DFT results

crystal & symmetry & system & functional & remark & energy difference ΔE with respect to the P4mm arrangement having 50% dissimilar-atom pairs [meV/atom] \\
\hline
tetragonal Sn$_{5}$Ge$_{3}$O$_{8}$ & P4mm & P4mm ordering, 33% unlike pairs & LDA & doubtful: it includes the strain energy of another functional's geometry & 5.283 \\